DFT results

Within r2SCAN+rVV10, a film of trigonal HfSe2(0001) on tetragonal PbTiO3(100) is found to have an ideal work of separation of 0.372 J/m^2, a minimum distance across the interface d_min of 3.03 angstrom and an interfacial dipole shift of -0.0394 eV.
a film of bcc Mo(110) on double perovskite Ca3WO6(010) was studied in r2SCAN+rVV10 (remark: this method failed a lab check: work of separation), where its ideal work of separation equals 2.08 J/m^2.
Within r2SCAN+rVV10, a film of trigonal TiS2(0001) on hexagonal WSe2(0001) is found to have an ideal work of separation of 0.395 J/m^2, a minimum distance across the interface d_min of 3.51 angstrom and an interfacial dipole shift of 0.928 eV.
a film of cubic Ir(100) on rock-salt NiO(100) was studied in r2SCAN+rVV10 (remark: this method failed a lab check: work of separation), where its ideal work of separation equals 1.98 J/m^2.
Within r2SCAN+rVV10, a film of orthorhombic LaGaO3(001) on cubic InAs(110) is found to have an ideal work of separation of 0.811 J/m^2, a minimum distance across the interface d_min of 2.16 angstrom and an interfacial dipole shift of -0.329 eV.
Within r2SCAN+rVV10, Pnnm PtGe2(010) on Fm-3m NiO(100) (remark: this method failed a lab check: work of separation) is found to have an ideal work of separation of 1.37 J/m^2.
Within r2SCAN+rVV10, a film of β′-NbRu(101) on tetragonal PbF4(001) (remark: this method failed a lab check: work of separation) is found to have an ideal work of separation of 6.29 J/m^2.
Within r2SCAN+rVV10, a film of TiSi2(010) (Cmcm) on tetragonal BAsO4(100), fit 2 (remark: this method failed a lab check: work of separation) is found to have an ideal work of separation of 2.94 J/m^2.
Within r2SCAN+rVV10, a film of rhombohedral KLaTe2(10-14) on cubic CdTe(110) is found to have an ideal work of separation of 0.424 J/m^2, a minimum distance across the interface d_min of 2.92 angstrom and an interfacial dipole shift of -0.909 eV.
a film of hexagonal Zn(0001) on orthorhombic Ag3AsS4(010) was studied in r2SCAN+rVV10 (remark: this method failed a lab check: work of separation), where its ideal work of separation equals 0.729 J/m^2.
P4/nmm ThOSe(001) on F-43m GaAs(100) was studied in r2SCAN+rVV10, where its ideal work of separation equals 0.794 J/m^2, its minimum distance across the interface d_min equals 2.69 angstrom and its interfacial dipole shift equals 0.0700 eV.
Within r2SCAN+rVV10, Fm-3m Au(100) on Fm-3m Ir(100) is found to have an ideal work of separation of 3.43 J/m^2, a minimum distance across the interface d_min of 2.62 angstrom and a ΔΦ (film relative to the substrate) of -0.556 eV.
a film of orthorhombic CaZrO3(001) on cubic TiCoSb(110) was studied in r2SCAN+rVV10, where its ideal work of separation equals 2.29 J/m^2, its minimum distance across the interface d_min equals 1.87 angstrom and its interfacial dipole shift equals -1.40 eV.
Pbcn CaNb2O6(100) on P63/mmc MgMoN2(0001) was studied in r2SCAN+rVV10, where its ideal work of separation equals 3.29 J/m^2, its minimum distance across the interface d_min equals 2.05 angstrom and its interfacial dipole shift equals -3.73 eV.
Within r2SCAN+rVV10, a film of tetragonal Fe2B(001) on orthorhombic NiSi(001), fit 4 is found to have an ideal work of separation of 3.56 J/m^2, a minimum distance across the interface d_min of 2.05 angstrom and a ΔΦ (film relative to the substrate) of 0.888 eV.
Within r2SCAN+rVV10, a film of tetragonal Mo5Si3(110) on orthorhombic Ag2BaSnS4(001) (remark: this method failed a lab check: work of separation) is found to have an ideal work of separation of 2.26 J/m^2.
F-43m ZnSe(110) on Fd-3m Si(110) was studied in r2SCAN+rVV10, where its ideal work of separation equals 1.99 J/m^2, its minimum distance across the interface d_min equals 2.33 angstrom and its interfacial dipole shift equals -0.322 eV.
Within r2SCAN+rVV10, a film of hexagonal Nb2AlC(0001) on chalcopyrite CaGeN2(101) (remark: this method failed a lab check: work of separation) is found to have an ideal work of separation of 2.76 J/m^2.
R-3 CaSnO3(0001) on P63/mmc MoS2(0001) was studied in r2SCAN+rVV10, where its ideal work of separation equals 0.457 J/m^2, its minimum distance across the interface d_min equals 3.09 angstrom and its interfacial dipole shift equals -0.755 eV.
Within r2SCAN+rVV10, F-43m ZnS(111)A on P63/m Sr3GaN3(0001) is found to have an ideal work of separation of 1.34 J/m^2, a minimum distance across the interface d_min of 2.13 angstrom and an interfacial dipole shift of 2.16 eV.
a film of cubic SrMg(111) on orthorhombic TiGe2(010) was studied in r2SCAN+rVV10, where its ideal work of separation equals 1.68 J/m^2, its minimum distance across the interface d_min equals 2.63 angstrom and its ΔΦ (film relative to the substrate) equals -1.44 eV.
a film of α-CdP2(010) on trigonal ZrSe2(0001) was studied in r2SCAN+rVV10, where its ideal work of separation equals 0.356 J/m^2, its minimum distance across the interface d_min equals 2.71 angstrom and its interfacial dipole shift equals -1.19 eV.
Within r2SCAN+rVV10, a film of wurtz-stannite Cu2HgSiSe4(010) on tetragonal Ba2ZrO4(001) is found to have an ideal work of separation of 0.562 J/m^2, a minimum distance across the interface d_min of 1.85 angstrom and an interfacial dipole shift of 1.92 eV.
Within r2SCAN+rVV10, a film of bcc Ta(100) on cubic ZrC(100) is found to have an ideal work of separation of 4.85 J/m^2, a minimum distance across the interface d_min of 2.12 angstrom and a ΔΦ (film relative to the substrate) of -0.118 eV.